Formula & Symmetry & Method & Shear modulus μ [GPa] & Young's modulus (Y) [GPa] \\
\hline
MgAl$_2$GeAs$_4$ & I$\bar{4}$, tetragonal & r2SCAN meta-GGA & 37 & 93 \\
beta-mercuric iodate & - & r2SCAN+rVV10 & 17 & 45 \\
Th4C3As & R-3m & DFT (PBEsol) & 65 & 167 \\
barium metatantalate & Fm$\bar{3}$m, cubic & r2SCAN meta-GGA & 127 & 319 \\
Sc$_4$PdAu$_5$ & P4/mmm, tetragonal & r2SCAN meta-GGA & 42 & 113 \\
YTiRuO6 & P21/c & r2SCAN meta-GGA & 98 & 250 \\
Y$_2$Cu$_{12}$MgO$_{16}$ & Fm$\bar{3}$, cubic & r2SCAN+U & 29 & 82 \\
NiAu$_2$O$_4$ & I4/mmm, tetragonal & r2SCAN+U & 36 & 98 \\
RbSnF$_3$ & Pnma, orthorhombic & r2SCAN meta-GGA & 10 & 26 \\
LiBe5NOF12 & P1 & r2SCAN+rVV10 & 15 & 37 \\
titanium monoxide & P$\bar{6}$2m, hexagonal & r2SCAN+U & 134 & 326 \\
LaMoO$_3$ & Pnma, orthorhombic & r2SCAN+U & 69 & 183 \\
KSr2BiTi4O12 & Pmm2 & r2SCAN meta-GGA & 74 & 184 \\
La$_4$Zn$_2$O & I4/mmm, tetragonal & r2SCAN meta-GGA & 22 & 60 \\
lanthanum(III) tungstate & C2/c, monoclinic & r2SCAN+U & 30 & 78 \\
Hf$_7$GaO & P3m1, trigonal & r2SCAN meta-GGA & 66 & 169 \\
Sb$_3$AsO$_6$ & P2$_1$, monoclinic & r2SCAN+rVV10 & 26 & 60 \\
Cu$_2$WTe$_4$ & I$\bar{4}$2m, tetragonal & r2SCAN meta-GGA & 13 & 32 \\
stannite Ag$_2$CdGeSe$_4$ & - & r2SCAN meta-GGA & 14 & 39 \\
CdSnP$_{14}$ & Pnma, orthorhombic & r2SCAN meta-GGA & 17 & 42 \\
Pd$_4$Cu$_2$S & P4/mmm, tetragonal & r2SCAN meta-GGA & 43 & 119 \\
BaCeP$_2$ & R$\bar{3}$m, rhombohedral & r2SCAN meta-GGA & 34 & 86 \\
Ni$_2$GaAs & Pmn2$_1$, orthorhombic & DFT (PBEsol) & 61 & 161 \\
MgHfS$_3$ & R3c, rhombohedral & r2SCAN meta-GGA & 43 & 111 \\